Simulation summary

r²SCAN gives Ni2Nb3 in I4/mmm a mean atomic volume of 15.1 Å3/atom. r²SCAN gives TiGeTe4 in Cmc21 a splitting between the top two valence bands at the VBM of 0.10 eV. r²SCAN predicts that ThTa2O7 in C2/m has a density of 9.37 g/cc, a formation energy ΔEcp relative to the most competing phases of -18 meV/atom and a crystal binding energy relative to isolated atoms of 7.61 eV per atom. RPBE gives the (3 1 -1) surface plane of Ta2Sc2C3 in C2/m an E_ads(N) from RPBE of -2.42 eV.